Compound; Space group; Method; Volume [Å³ per atom]
WAg3; Pmmm; DFT-r2SCAN; 17
AgCuSc2S4; #121; SevenNet-l3i5 (machine-learned potential); 23